| Compound | Space group | System | Theory | Result |
|---|---|---|---|---|
| CuPtScSn | #216 | keeping the ScPtCuGa lattice | DFT-PBEsol | density of states within about 0.2 eV of the Fermi level 0.316 states/eV per atom; mean Fermi velocity 4.982 10⁵ m/s |
| MnPt5Sb | #123 | - | DFT-PBEsol | density of states within about 0.2 eV of the Fermi level 0.468 states/eV per atom; spin polarisation near the Fermi level 40.02 %; largest spin moment on one atom 3.770 μB; magnetocrystalline anisotropy (positive for an easy axis) -0.080 meV/atom; magnetocrystalline anisotropy per volume (positive for an easy axis) -0.782 MJ/m³; orbital moment of the most magnetic element 0.041 μB |